compound & symmetry & functional & result \\
\hline
triclinic Ba4Ge2Se3Te5 & P1 & r²SCAN+rVV10 & Bader partial charge averaged over Ba sites 1.45 e; Bader partial charge averaged over Ge sites 0.66 e; Bader partial charge averaged over Te sites -0.83 e; Bader partial charge averaged over Se sites -0.99 e \\
HfTi3As4 & P3m1 & r2SCAN & Bader partial charge averaged over Hf sites 1.69 e; Bader partial charge averaged over Ti sites 1.45 e; Bader partial charge averaged over As sites -1.51 e \\
orthorhombic intermetallic VMo & Cmmm & r2SCAN & Bader partial charge averaged over V sites 0.52 e; Bader partial charge averaged over Mo sites -0.52 e \\
monoclinic C10H8Br4Cu2S8 & P21/c & r²SCAN+rVV10 & Bader partial charge averaged over Cu sites 0.57 e; Bader partial charge averaged over C sites -0.24 e; Bader partial charge averaged over H sites 0.10 e; Bader partial charge averaged over S sites 0.36 e; Bader partial charge averaged over Br sites -0.60 e \\
trigonal CInNZr3 & P-3m1 & r2SCAN & Bader partial charge averaged over Zr sites 1.69 e; Bader partial charge averaged over In sites -0.97 e; Bader partial charge averaged over C sites -2.13 e; Bader partial charge averaged over N sites -1.98 e \\
monoclinic intermetallic FeNi7Pd2 & P2/m & r2SCAN & Bader partial charge averaged over Fe sites 0.51 e; Bader partial charge averaged over Ni sites 0.01 e; Bader partial charge averaged over Pd sites -0.29 e \\
monoclinic C13H11F6N4P & P21/m & r²SCAN+rVV10 & Bader partial charge averaged over C sites 0.38 e; Bader partial charge averaged over H sites 0.12 e; Bader partial charge averaged over P sites 4.00 e; Bader partial charge averaged over N sites -1.32 e; Bader partial charge averaged over F sites -0.83 e \\
Tl3Y2PuSe6 & C2/m & r²SCAN+rVV10 & Bader partial charge averaged over Tl sites 0.57 e; Bader partial charge averaged over Y sites 1.95 e; Bader partial charge averaged over Pu sites 1.72 e; Bader partial charge averaged over Se sites -1.22 e \\
orthorhombic intermetallic CuAu4Al & Cmmm & r2SCAN & Bader partial charge averaged over Cu sites 0.37 e; Bader partial charge averaged over Au sites -0.60 e; Bader partial charge averaged over Al sites 2.03 e \\
YFe3Al9 & C2/m & r2SCAN & Bader partial charge averaged over Y sites 1.55 e; Bader partial charge averaged over Fe sites -2.26 e; Bader partial charge averaged over Al sites 0.58 e \\
LaCu2Ga & R-3m & r2SCAN & Bader partial charge averaged over La sites 1.41 e; Bader partial charge averaged over Cu sites -0.53 e; Bader partial charge averaged over Ga sites -0.34 e \\
bulk Janus 3R-MoSSe & - & r²SCAN+rVV10 & Bader partial charge averaged over Mo sites 1.19 e; Bader partial charge averaged over Se sites -0.49 e; Bader partial charge averaged over S sites -0.70 e \\
hexagonal intermetallic Sc2Pt & P-62m & r2SCAN & Bader partial charge averaged over Sc sites 1.51 e; Bader partial charge averaged over Pt sites -3.02 e \\
rhombohedral bismuth nickel indium oxide BiNiIn2O6 & R3 & r²SCAN+U & Bader partial charge averaged over Bi sites 2.14 e; Bader partial charge averaged over Ni sites 1.35 e; Bader partial charge averaged over In sites 1.94 e; Bader partial charge averaged over O sites -1.23 e \\
orthorhombic intermetallic Sr3Ga2Sn2 & Immm & r2SCAN & Bader partial charge averaged over Sr sites 1.35 e; Bader partial charge averaged over Ga sites -0.65 e; Bader partial charge averaged over Sn sites -1.37 e \\
orthorhombic scandium gold gallium oxide Sc4AuGaO & Cmcm & r2SCAN & Bader partial charge averaged over Sc sites 1.55 e; Bader partial charge averaged over Au sites -2.50 e; Bader partial charge averaged over Ga sites -2.15 e; Bader partial charge averaged over O sites -1.53 e \\
monoclinic CuKO4P & P21 & r²SCAN+U & Bader partial charge averaged over K sites 0.88 e; Bader partial charge averaged over Cu sites 1.28 e; Bader partial charge averaged over P sites 3.86 e; Bader partial charge averaged over O sites -1.50 e \\
Ni2Pd3Cu4 & C2/m & r2SCAN & Bader partial charge averaged over Ni sites 0.17 e; Bader partial charge averaged over Pd sites -0.33 e; Bader partial charge averaged over Cu sites 0.16 e \\
rhombohedral magnesium zirconium carbide MgZr2C & R-3m & r2SCAN & Bader partial charge averaged over Mg sites 0.66 e; Bader partial charge averaged over Zr sites 0.83 e; Bader partial charge averaged over C sites -2.33 e \\
cubic Laves phase Mn2U & - & r2SCAN & Bader partial charge averaged over U sites 0.51 e; Bader partial charge averaged over Mn sites -0.25 e \\
tetragonal intermetallic La2Rh3PtGa4 & P-4m2 & r2SCAN & Bader partial charge averaged over La sites 1.62 e; Bader partial charge averaged over Rh sites -1.02 e; Bader partial charge averaged over Pt sites -1.14 e; Bader partial charge averaged over Ga sites 0.24 e \\
Rb2As3 & Fmmm & r²SCAN+rVV10 & Bader partial charge averaged over Rb sites 0.77 e; Bader partial charge averaged over As sites -0.51 e \\
Ce2AuP2O & P-1 & r2SCAN & Bader partial charge averaged over Ce sites 1.83 e; Bader partial charge averaged over Au sites -0.52 e; Bader partial charge averaged over P sites -0.91 e; Bader partial charge averaged over O sites -1.33 e \\
trigonal H3ISr2 & P-3m1 & r2SCAN & Bader partial charge averaged over Sr sites 1.50 e; Bader partial charge averaged over H sites -0.74 e; Bader partial charge averaged over I sites -0.79 e \\
hexagonal CeCs2Ge3O9 & P63/m & r2SCAN & Bader partial charge averaged over Cs sites 0.89 e; Bader partial charge averaged over Ce sites 2.50 e; Bader partial charge averaged over Ge sites 2.47 e; Bader partial charge averaged over O sites -1.30 e \\
BaMgAu2 & R-3m & r2SCAN & Bader partial charge averaged over Ba sites 1.29 e; Bader partial charge averaged over Mg sites 1.48 e; Bader partial charge averaged over Au sites -1.39 e \\
K5AuO2 & Cmcm & r²SCAN+rVV10 & Bader partial charge averaged over K sites 0.76 e; Bader partial charge averaged over Au sites -0.87 e; Bader partial charge averaged over O sites -1.47 e \\
tetragonal O5Pu2S2Ti2 & I4/mmm & r2SCAN & Bader partial charge averaged over Pu sites 2.00 e; Bader partial charge averaged over Ti sites 2.28 e; Bader partial charge averaged over O sites -1.23 e; Bader partial charge averaged over S sites -1.20 e \\
tetragonal HgNa2S4Si & I-4 & r²SCAN+rVV10 & Bader partial charge averaged over Na sites 0.86 e; Bader partial charge averaged over Hg sites 0.58 e; Bader partial charge averaged over Si sites 2.71 e; Bader partial charge averaged over S sites -1.25 e \\
monoclinic C10H8AgClN2 & C2/c & r²SCAN+rVV10 & Bader partial charge averaged over Ag sites 0.61 e; Bader partial charge averaged over C sites 0.19 e; Bader partial charge averaged over N sites -1.29 e; Bader partial charge averaged over H sites 0.09 e; Bader partial charge averaged over Cl sites -0.71 e \\
tetragonal intermetallic SrZn2GaAl & I4mm & r2SCAN & Bader partial charge averaged over Sr sites 1.35 e; Bader partial charge averaged over Zn sites -0.51 e; Bader partial charge averaged over Ga sites -0.85 e; Bader partial charge averaged over Al sites 0.52 e \\
tetragonal intermetallic Zr2FeRu & P4/mmm & r2SCAN & Bader partial charge averaged over Zr sites 1.40 e; Bader partial charge averaged over Fe sites -1.21 e; Bader partial charge averaged over Ru sites -1.59 e \\